Q: What does r²SCAN give for a Zn atom (bonded to 4 O; to 5 O without the defect; 2.58 Å from the defect) at an O vacancy (charge 0; the missing O was bonded to 1 In and 3 Zn; nearest metals In at 1.5 Å, Zn at 1.8 Å, Zn at 1.9 Å, Zn at 2.6 Å and Zn at 3.0 Å) in a-InGaZnO (In:Ga:Zn = 5:1:6) (remark: such values missed their lab check; a learned potential made the glass)?
A: The ⁶⁷Zn NMR quadrupolar coupling parameter C_Q is 10.6 MHz and the EFG tensor asymmetry is 0.35.

Task: estimate the HSE06 on r2SCAN geometries result for a Zn atom (bonded to 4 O; 3.46 Å from the defect) at an O vacancy (charge +2; the missing O was bonded to 1 In and 2 Ga; nearest metals Ga at 1.9 Å, Ga at 2.2 Å, In at 2.7 Å, Ga at 3.2 Å and Zn at 3.5 Å) in amorphous InGaZnO4 of low density (5.24 g/cm³) (remark: such values missed their lab check; a learned potential made the glass).
Answer: ⁶⁷Zn NMR quadrupolar coupling parameter C_Q 22.9 MHz

Task: estimate the r²SCAN result for a Zn atom (bonded to 4 O; 2.62 Å from the defect) at interstitial H (charge -1; as H on metal; nearest metals Ga at 1.8 Å, In at 2.1 Å, Zn at 2.6 Å, Zn at 2.7 Å and In at 3.0 Å) in a-InGaZnO (In:Ga:Zn = 2:1:1) (remark: such values missed their lab check; a learned potential made the glass; usually not the lowest form at this charge).
Answer: ⁶⁷Zn NMR quadrupolar coupling parameter C_Q 10.4 MHz and EFG tensor asymmetry 0.42

Q: What does LAK on r2SCAN geometries give for a Zn atom (bonded to 4 O; 2.99 Å from the defect) at an O vacancy (charge +2; the missing O was bonded to 2 In and 2 Zn; nearest metals Zn at 2.1 Å, In at 2.3 Å, In at 2.5 Å, Zn at 3.0 Å and Zn at 3.1 Å) in amorphous InZnO_x (In/Zn = 1/1) (remark: such values missed their lab check; a learned potential made the glass)?
A: The ⁶⁷Zn NMR quadrupolar coupling parameter C_Q is -13.1 MHz.

Q: What does LAK on r2SCAN geometries give for a Zn atom (bonded to 4 O; 2.51 Å from the defect) at interstitial H (charge +1; as a hydroxyl; nearest metals Zn at 2.4 Å, Zn at 2.5 Å, Zn at 2.5 Å, Zn at 2.5 Å and In at 2.6 Å) in amorphous InZnO_x (In/Zn = 1/3) (remark: such values missed their lab check; a learned potential made the glass; the sign means little, as η is near 1)?
A: The ⁶⁷Zn NMR quadrupolar coupling parameter C_Q is 22.0 MHz.

Q: What does HSE06 on r2SCAN geometries give for a Zn atom (bonded to 5 O; 3.70 Å from the defect) at interstitial H (charge -1; as H on metal; nearest metals Zn at 1.7 Å, In at 1.9 Å, Zn at 2.5 Å, In at 2.9 Å and Zn at 3.2 Å) in amorphous In-Ga-Zn oxide (In:Ga:Zn = 1:1:4) (remark: such values missed their lab check; a learned potential made the glass; usually not the lowest form at this charge)?
A: The ⁶⁷Zn NMR quadrupolar coupling parameter C_Q is -23.2 MHz.

Task: estimate the r²SCAN result for a Zn atom (bonded to 4 O; 3.62 Å from the defect) at interstitial H (charge -1; as H on metal; nearest metals Ga at 1.6 Å, Zn at 2.1 Å, In at 2.7 Å, Zn at 3.2 Å and Ga at 3.3 Å) in a-InGaZnO (In:Ga:Zn = 1:3:6) (remark: such values missed their lab check; a learned potential made the glass; usually not the lowest form at this charge; includes a lasting rearrangement of the glass).
Answer: ⁶⁷Zn NMR quadrupolar coupling parameter C_Q 32.9 MHz and EFG tensor asymmetry 0.84

Q: What does LAK on r2SCAN geometries give for a Zn atom (bonded to 4 O; 2.41 Å from the defect) at an O vacancy holding one H (charge -1; as H on metal; the missing O was bonded to 2 In and 2 Zn; nearest metals Zn at 2.0 Å, In at 2.1 Å, In at 2.3 Å, Zn at 2.4 Å and Ga at 2.7 Å) in amorphous In-Ga-Zn oxide (In:Ga:Zn = 2:1:2) (remark: such values missed their lab check; a learned potential made the glass; it may ionize in a larger cell; metals trap two of the electrons, and in HSE06 such forms are almost never as stable as charge +1)?
A: The ⁶⁷Zn NMR quadrupolar coupling parameter C_Q is 21.2 MHz.